strontium fluoride (SrF2) (Pnma), (0 0 1) surface plane, t_film = 7.4 Å by PBE0@PBE => ionization energy 9.7 eV [experimental value: SrF2 (Fm-3m): ionisation energy 10.96 eV (printed as work function, Fermi energy plus half the gap)]
sodium tin sulfide (NaSnS2) (R-3m), (11-20) surface plane, t_film = 7.7 Å by PBE => ionization energy 4.9 eV
rock-salt GeTe, (1 0 0) surface plane, t_film = 18.0 Å by PBEsol => ionization energy 4.3 eV
Ge3SSeTe (P3m1), (11-20) surface plane, t_film = 4.0 Å by HSE06 => ionization energy 5.2 eV
wurtzite BN, (10-10) surface plane, t_film = 4.4 Å by PW91 => ionization energy 5.9 eV
zinc-blende GaN (F-43m), (1 1 0) surface plane, t_film = 9.5 Å by HSE06@PBE => ionization energy 6.7 eV [experimental value: GaN (P63mc): ionisation energy 7.5 eV (p-type; sum of electron affinity and band gap)]
CaWO4 (I41/a), (001) surface, 5.8 Å film by PBE => ionization energy 7.5 eV
ordered Ga0.5Al0.5N (Pmn21), (1 0 0) surface plane, t_film = 7.9 Å by HSE06@PBE => ionization energy 6.6 eV